Simulation summary

hafnon (hafnium(IV) silicate), F–vacancy defect pair (FO–VHf), charge 0, spin 1/2, about C1 symmetry, nucleus: Hf with 8 O at 2.11 to 2.27 Å, 4.59 Å from the atom with the most spin by PBEsol on HSE06 geometries (remark: this charge is never the stable one; the isotropic part lacks core polarization) => isotropic component of the ¹⁷⁷Hf hyperfine tensor -1.74 MHz, dipolar ¹⁷⁷Hf hyperfine coupling constant T (A∥ = a_iso + 2T) -0.08 MHz
interstitial C atom close to the interface between Al₂O₃ and 4H-SiC(0001), 4.0 Å deep in amorphous Al₂O₃, counted from interface 2 (C face (0001̄) of 4H-SiC), coordinated by 1 Al and 2 O at charge +2, by 5 Al at charge -4 by HSE06 (remark: one site in one model) => net spin magnetic moment in charge state -2 0.00 μ_B, C–O bond length, the shortest bond of the C atom, in charge state -2 1.597 Å, IAO charge of the C atom, charge state -2 -0.76 e
AlN(0001) covered by 3/4 ML NH₂ + 1/4 ML NH₃ at Al atop sites, band of the wag of NH2 bonded to Al (mixed with the rock of NH2 bonded to Al; the 2nd highest in wavenumber of 4 such; 2 modes per cell), cell area 1.0 nm² by r2SCAN+rVV10 (remark: not checked against measurements; the slab has an unscreened polarization field) => per-cell infrared absorption intensity for light polarized normal to the surface 0.1 km/mol
aminated monoclinic HfO2(001), with 3.8 bridging NH2 and 3.8 bridging OH per nm², band of the antisymmetric N-H stretch of NH2 bonded to two Hf (3 modes per cell) at the reacting site before the step N-H* + HfCl4 → N-HfCl3* + HCl, 1.1 nm² cell by r2SCAN+rVV10 (remark: such values missed their lab check in r2SCAN+rVV10) => ω_harm (intensity-weighted mean) 3556 cm^-1, Morse estimate of the anharmonic vibrational wave number 3399 cm^-1, harmonic vibrational frequency upon H-to-D isotopic substitution 2617 cm^-1
cubic scandium(III) nitride [Fm3̄m], under uniaxial tension along [100], all other stress components relaxed by r²SCAN (remark: not checked against measurements; approximate; only a few wavevectors were tested) => Cauchy stress at the first lattice instability (soft-phonon type) 12.9 GPa, nominal tensile strain at the onset of instability 4.6 %
rhombohedral Bi₃SbTe₆ [R3̄m], Si in an interstitial position (Siᵢ), ordered alloy, at the chemical-potential limit that minimizes the defect formation energy, μ_Si = -0.1 eV referenced to the element by r2SCAN+rVV10 with HSE06 band edges + a hydrogenic model with r2SCAN's band mass (remark: a lower state may be missing; not checked against measurements) => formation energy at the VBM for charge state +1 1.71 eV, formation energy at the VBM for charge state 0 2.40 eV
dissociation of adsorbed AlI₃ into adsorbed AlI₂ and I on the F-covered, Al-terminated Al₃Ti(110) surface (15.0 F nm⁻²), surface cell area 1.4 nm² by harmonic transition-state theory on rev-vdW-DF2 (remark: this method missed its lab check on clean surfaces' barriers; the surface itself rearranges; it may split as it lands; the layer has a lower arrangement that the search missed; the layer rearranges into a higher form than its reference, and a lower one may exist; may include a further rebuilding of the surface; only an estimate, as no saddle converged; may be too fast, as any rise to the separated fragments isn't counted) => log10 k_fwd (s⁻¹) at 200 °C -1.5, log10 k_fwd (s⁻¹) at 300 °C 0.9, log10 k_fwd (s⁻¹) at 400 °C 2.6
Si-O hydrolysis step in acidic wet etching of SiO₂ (modeled by the Si(OH)F₂-OSi(OH)₃ cluster) with aqueous H₃O⁺, with 3 extra explicit water molecules and 1 M etchant, via an associative route by ωB97M-V/C-PCM//B3LYP-D4 (remark: this method missed its lab check; in ωB97M-V/SMD it lies below a neighboring minimum, so is no barrier from that side; probably too high, as the hydronium must stay beside the bond) => Gibbs energy ΔG of transition state 3 (hydrogen transfer step) with respect to infinitely separated reactants at 25 °C 78.6 kJ/mol
4H-carborundum, B–Cl defect pair (BC–ClC), 4H polytype, charge +1, spin 1/2, on the hexagonal site of C and the quasi-cubic site of C, about Cs symmetry, nucleus: C with 4 Si at 1.83 to 1.91 Å, 1.83 Å from the atom with the most spin, mean of 2 alike by HSE06 => A(¹³C) principal value (smallest in magnitude) 28.4 MHz, middle principal component of the carbon-13 HFC tensor (ordered by magnitude) 28.8 MHz, ¹³C hyperfine tensor eigenvalue with the largest absolute value 35.1 MHz, core-polarization correction to the ¹³C Fermi-contact hyperfine coupling -0.40 MHz
isolated W adatom at the B-type step (triangular microfacet) on Ag(111) by PBEsol (remark: the adatom is metastable, as it's lower once it enters or rearranges the surface) => adsorption energy difference between the foot of the step and the terrace (step minus terrace, negative if the step is favored) -1.020 eV
CH₃CHI on Ru(0001) with 1.3 dmpd nm⁻² preadsorbed, 1.59 nm² cell, dmpd: 2,4-dimethylpentadienyl by r2SCAN+rVV10//rev-vdW-DF2 (remark: the same calculation in rev-vdW-DF2 missed its lab check on clean surfaces) => formation energy relative to CH₄(g), HI(g) and H₂(g) 0.54 eV
cubic tantalum(IV) carbide [Fm3̄m], freestanding 0.22 nm thick membrane with (100) surface orientation, made, 1-atom-thick layer by RPBE on rescaled r2SCAN geometries => density of states at the Fermi level 0.440 states/(eV atom)